Simulation summary

Task: estimate the rev-vdW-DF2 result for HfSnS₄ (P3̄m1) (+1.5% biaxial strain in (0001), no Poisson relaxation).
Answer: strain-induced change in total energy 4.873 meV/atom and average in-plane normal stress (+ tensile, − compressive) 2.262 GPa

Q: What does HSE06+D3(BJ) give for Ti2WMoS2Se6 (Pmm2) (-1% biaxial strain in the (010) plane)?
A: The calculated energy band gap is 0.0 eV.

Q: What does MS-B86bl give for Ta4GaGe (I422)?
A: The mean density of states in a window of roughly ±0.4 eV centred on EF is 0.569 states/eV per atom.

Q: What does HSE06+D3(BJ) give for HfSnSe₂Te₂ (P3̄m1)?
A: The formation energy is -0.7 eV/atom.

Q: What does MACE-MPA-0 (machine-learned potential) give for Ba₂Ca₄HfO₈ (I4/mmm)?
A: The modulus of rigidity (Hill average) is 44.66 GPa, the E_VRH is 114.3 GPa, the largest normal-mode wavenumber at the simulation cell's Brillouin-zone center is 570.9 1/cm, the Poisson's ratio νH in the Hill approximation is 0.280, the longitudinal acoustic velocity (polycrystalline average) is 5.571 km/s and the transverse elastic wave velocity in the polycrystal is 3.081 km/s.

Q: What does AM05 give for TiZn2Si (P4/mmm)?
A: The cell volume per atom is 14 A^3/atom.

Q: What does MACE-MPA-0 (machine-learned potential) give for Ti₂Ir (I4/mmm)?
A: The bulk modulus is 219 GPa.

Q: What does WC give for Cu3Au-type ZrIr₃?
A: The mean density of states in a window of roughly ±0.2 eV centred on EF is 0.684 states/eV per atom and the average band velocity magnitude at EF is 5.231 10⁵ m/s.

Q: What does HSE give for Ca₂IrZn₆ (P3̄m1)?
A: The formation energy is -0.3 eV/atom.

Task: estimate the GGA-PBEsol result for HfPtNiSi₂ (I4̄m2).
Answer: formation energy -0.8 eV/atom

Q: What does rSCAN give for TiVCo₂Sb₂ (P4̄m2)?
A: The magnetic moment is 0.2 μB per atom.

Task: estimate the MACE-MPA-0+D3(BJ) (machine-learned potential) result for Ag2HgSnS2TeSe (Cm).
Answer: cell volume per atom 27 A^3/atom